Simulation summary

[ωB97M-V//r²SCAN+rVV10] SiOCH, modeled as methylated amorphous SiO2 with 2.8 Si-CH3 and 1.4 OH per nm², reaction [C4H10O3Si]H* + Ru(EtCp)2 → [C4H10O3Si]Ru(EtCp)* + EtCpH (Ru(EtCp)2 = bis(ethylcyclopentadienyl)ruthenium) at a full inhibitor layer of butyltrihydroxysilane (bound by Si(nBu)(OH)3 → SiC4H11O3* + H*; 2.8 per nm²), less one molecule per cell,, slab cell with a surface area of 1.45 nm² (remark: not checked against measurements; an unconfirmed saddle; one patch of a glass that a learned potential made; the slab may have a lower form): E_TS relative to the separated reactants = 1.04 eV, activation barrier from the adsorbed state = 2.07 eV
[rev-vdW-DF2//r²SCAN+rVV10] bare Ru(0001), reaction Hf(OtBu)4 → Hf(OtBu)3* + OtBu* (Hf(OtBu)4 = tetrakis(tert-butoxo)hafnium) at a full inhibitor layer of bis(dimethylamino)dimethylsilane (bound by SiMe2(NMe2)2 → SiC6H17N2* + ½ H2; 1.9 per nm²), 1.57 nm² cell (remark: not checked against measurements; from a constrained structure, not a true saddle; the inhibitors move aside, over an unknown barrier): E_TS relative to the separated reactants = 3.66 eV, activation barrier from the adsorbed state = 4.42 eV, change in transition-state energy on inhibition, inhibited minus uninhibited, most favourable site on each surface = 5.32 eV
[r²SCAN+rVV10] amorphous Si3N4 with 4.3 NH2 and 4.3 NH per nm², reaction N-H* + HfCl4 → N-HfCl3* + HCl at a full inhibitor layer of acetylacetone (enol) (bound by Hacac + NH2* → C5H7O2* + NH3; 3.4 per nm²), 1.16 nm² cell (remark: not checked against measurements; an unconfirmed saddle; its edge-sharing tetrahedra may be unusually reactive; one patch of a glass that a learned potential made; the slab has a lower form): E_TS relative to the separated reactants = 1.61 eV, activation barrier from the adsorbed state = 3.08 eV, change in transition-state energy on inhibition, inhibited minus uninhibited, most favourable site on each surface = 2.90 eV
[rev-vdW-DF2//r²SCAN+rVV10] bare W(110) surface, reaction Ru(EtCp)2 → Ru(EtCp)* + EtCp* (Ru(EtCp)2 = bis(ethylcyclopentadienyl)ruthenium) at a full inhibitor layer of butylphosphonic acid (bound by BuPO3H2 → PC4H10O3* + ½ H2; 5.4 per nm²), slab cell with a surface area of 1.48 nm² (remark: not checked against measurements; a surface atom is drawn up, over an unknown barrier; from a constrained structure, not a true saddle; its electronic state is in doubt): E_TS relative to the separated reactants = 9.13 eV, activation barrier from the adsorbed state = 9.63 eV, change in transition-state energy on inhibition, inhibited minus uninhibited, most favourable site on each surface = 12.02 eV